* YMg2Si2 [I4/mmm]: r2SCAN meta-GGA wavelength (dip in reflectance) 410 nm, reflectance (dip in reflectance) 42 %
* LaRhGa2Si [Imm2]: r2SCAN meta-GGA wavelength (dip in reflectance) 670 nm, reflectance (dip in reflectance) 50 %